Task: estimate the r2SCAN result for LiTa6O15 [Pmc2_1, No. 26].
Answer: elastic constant (C11) 521 GPa, elastic constant (C12) 37.6 GPa, elastic constant (C13) 45.8 GPa, elastic constant (C22) 305 GPa, elastic constant (C23) 152 GPa and elastic constant (C33) 313 GPa